First-principles data

* MoN [P63/mmc], V substituting for Mo (site 1 of 2), 1 in 16: GGA-PBE (remark: doubtful: it includes the strain energy of another functional's geometry) substitutional energy -1.76 eV